According to DFT-HSE06, Co atom adsorbed on the surface of a freestanding 1T-HfS2 monolayer (remark: depends on the cell's size; a hybrid suits the metal reservoir poorly; not checked against measurements) has a formation energy in the 0 charge state from hcp Co of 0.88 eV. According to HSE06+rVV10 on r2SCAN+rVV10 geometries, one Cs atom on free-standing monolayer 1H-MoSe2 with a vacancy of one Mo and three of its Se neighbours (cut from the upper face) (remark: not checked against measurements) has an activation energy for passing through the sheet from above, starting from the landing site of 3.66 eV and an E_b(bottom→top) through the sheet, referenced to the landing site of 3.76 eV. At the transition-state theory on HSE06-D3(BJ)//r2SCAN+rVV10 level, the reaction H2(g) + CH3* → H* + CH4(g) (exchange with a surface group; the molecule's H atom bonds to the surface group's C atom, and the rest of the molecule stays on the surface) at a surface In atom on otherwise clean InN(11-20) surface (neighbouring N capped by H, 1.40 nm² simulation cell) (remark: not checked against measurements) shows a common logarithm of the barrier-crossing frequency per free site, in s⁻¹, from the gas at 1 Torr and 400 °C of -5.1, a common logarithm of the barrier-crossing frequency per free site, in s⁻¹, from the gas at 1 Torr and 550 °C of -3.6 and a common logarithm of the barrier-crossing frequency per free site, in s⁻¹, from the gas at 1 Torr and 700 °C of -2.6. According to LAK on r2SCAN geometries, GaN (space group P63mc) doped with 1.2×10²¹ cm⁻³ In (2.78% of the Ga sublattice) (regularly spaced neutral dopants, constrained to the pristine r2SCAN cell, no SO coupling) (remark: not checked against measurements) has a VBM energy of the doped crystal relative to the pristine VBM, after alignment at the host cores of 0.019 eV, a valence-band-edge spectral weight after doping of 97 %, an In character at the top of the valence band of 1.4 %, a doping-induced conduction band edge shift (aligned at the host cores) of -0.035 eV, a spectral weight P_Km(k) of the conduction band edge state of 100 % and a percentage contribution of indium to the conduction band minimum (CBM) of 2.6 %.